Task: estimate the rev-vdW-DF2//r²SCAN+rVV10 result for the reaction Ru(dmpd)* + H2 → RuH(dmpd)* + H* (with that H on an atom that held the fragment) on a-HfO$_{2}$:OH (6.7 per nm²) with O-Ru(dmpd)* from the O-H* + Ru(dmpd)2 → O-Ru(dmpd)* + Hdmpd step (lateral cell area: 1.19 nm²) (remark: not checked against measurements; one patch of a glass that a learned potential made; the precursor's own reaction is doubtful).
Answer: activation barrier (from the adsorbed state) 0.93 eV and transition-state energy (relative to the separated reactants) 0.59 eV